DFT results

mitrofanovite Pt₃Te₄; r2SCAN+D3(BJ)-ATM; DOS near E_F (about ±0.4 eV): 0.313 states/eV per atom
L10 VRh, Mn at the vanadium position, sublattice concentration 1/16; SevenNet-l3i5 (machine-learned potential); substitution energy E_sub: -0.12 eV
CsRb₂Au₃As₂ (space group R3̄m, no. 166), Ag at the Au position, sublattice concentration 1/12; HSE; theoretical maximum gap around the Fermi energy: 1.749 eV; theoretical highest occupied to lowest unoccupied eigenvalue gap: 1.749 eV
Hf₂N (space group P3̄m1, no. 164), (101̄0)-oriented surface, d_slab = 13.9 Å; v2-sregTM; work function φ: 3.68 eV
CaHgSn (space group P6₃mc, no. 186); r²SCAN; theoretical band gap E_g: 0.00 eV
Mg3IrO6 (space group R-3); r²SCAN (remark: not the ground state); lattice parameter along the a axis: 8.583 angstrom; c lattice constant: 10.19 angstrom
Nb₃WMo₈ (space group Immm, no. 71); HSEsol; theoretical band gap E_g: 0.00 eV
Pb₃CdSnS₅ (space group R3m, no. 160), (112̄0)-oriented surface, d_slab = 8.2 Å; vdW-DF2 (remark: doubtful: it includes the strain energy of another functional's geometry); γ_surf: 0.23 J/m^2
Ni₃Sn (space group I4/mmm, no. 139), Al at the Sn position, sublattice concentration 1/8; r²SCAN; substitution energy E_sub: -0.96 eV
Na₂LiCoH₆ (space group P3̄m1, no. 164); HISS; theoretical smallest valence-to-conduction band gap at the same k-point: 5.028 eV
Pt3Ag2 (space group P1), Pb substituting for Ag (site 3 of 4), 1 in 12; r2SCAN+rVV10; substitution energy E_sub: -0.30 eV
SrPdSe₂ (space group Cmcm, no. 63); GW (G₀W₀@r2SCAN); theoretical band gap E_g: 0.82 eV
ZrSn₃S₅Se₃ (space group P3m1, no. 156), neutral vacant S site (site 1 of 5), 36-atom simulation cell, with respect to the elemental phases; rVV10; energy of formation: 1.21 eV
YbAl₂Si₂ (space group P3̄m1, no. 164), (112̄0)-oriented surface, d_slab = 12.4 Å; r²SCAN (remark: doubtful); DOS near E_F (about ±0.2 eV): 1.419 states/eV per atom
ScPd₃Au₃ (space group R3̄, no. 148), (101̄1)-oriented surface, d_slab = 11.8 Å; r²SCAN; ⟨d_NN⟩: 2.728 angstrom; slab thickness between the outermost nuclei: 11.10 angstrom; shortest interatomic distance d_min: 2.637 angstrom
Cd3Zn5S5Se3 (space group P1), neutral S-on-Se antisite (next to 3 Cd and 1 Zn), 32-atom cell, from the pure elements; r2SCAN+D3(BJ) (remark: doubtful: it includes the strain energy of another functional's geometry); energy of formation: -0.34 eV
sodalite-type Ca₄Al₆O₁₃, Mo at the Ca position, sublattice concentration 1/8; DD-RSH-CAM (remark: doubtful); theoretical maximum gap around the Fermi energy: 3.564 eV
orthorhombic MgSiN₂ (space group Pna2₁, no. 33), Mo at the Mg position, sublattice concentration 1/8; DD-PBE0 (remark: doubtful); theoretical maximum gap around the Fermi energy: 2.601 eV [measured: undoped MgSiN2 (Pna21): band gap 5.6 eV (X-ray emission and absorption)]
Zr₂N₂Se (space group P6₃/mmc, no. 194), Ge at the N position, sublattice concentration 1/16; r2SCAN+D3(BJ)-ATM; net spin magnetic moment per cell: 1 μB; largest single-site spin moment (m_max): 0.189 μB
Ta2O5 (space group Cmmm); MS0; theoretical maximum gap around the Fermi energy: 2.487 eV; theoretical highest occupied to lowest unoccupied eigenvalue gap: 2.487 eV [measured: Ta2O5 (phase not stated): band gap 4.0 eV (n-type)]
ZrCuGa (space group F4̄3m, no. 216), (110)-oriented surface, d_slab = 6.3 Å; GGA-PBEsol; γ_surf: 2.10 J/m^2
Ga3BNAs3 (space group P1); GGA-PBEsol; DOS near E_F (about ±0.4 eV): 0.125 states/eV per atom
GaS (space group C2/m), sheet, 1 layer; HSE06+D3(BJ); electron affinity (EA): 3.16 eV
Ge₂Si (space group C2, no. 5), (001)-oriented surface, d_slab = 12.1 Å, hydrogen termination; GGA-PBEsol; electron affinity (EA): 3.79 eV
CaZn₂Al₂ (space group I4/mmm, no. 139); GGA-PBEsol (remark: doubtful: it relaxed to a cell whose proportions differ from the given one's by over 8%); compression modulus: 69 GPa
Si₂₀C₁₉Br (space group P3m1, no. 156); GGA-PBEsol (remark: doubtful); largest single-site spin moment (m_max): 0.015 μB
FeZn₂Al₆ (space group P6̄2m, no. 189); GGA-PBEsol; DOS near E_F (about ±0.4 eV): 0.433 states/eV per atom
TiPdGe (space group P31m, no. 157), Ru at the Ti position, sublattice concentration 1/9; r²SCAN; DOS near E_F (about ±0.4 eV): 0.658 states/eV per atom
ScIrGa (space group P-62m), (10-10) surface, 18.2 Å film; r2SCAN+SOC; DOS near E_F (about ±0.2 eV): 0.595 states/eV per atom
Ba2AuSb (space group P4/mmm); SevenNet-0 (machine-learned potential); elastic constant C44: 8.29 GPa; Hill-averaged Poisson ratio: 0.361
TiZn (space group P4/mmm, no. 123), Ta at the Ti position, sublattice concentration 1/16; r²SCAN; substitution energy E_sub: 0.38 eV
Rb2VCl3F (space group Immm), (100) surface, 4.2 Å film; r2SCAN+D3(BJ)-ATM (remark: not the ground state); γ_surf: 0.38 J/m^2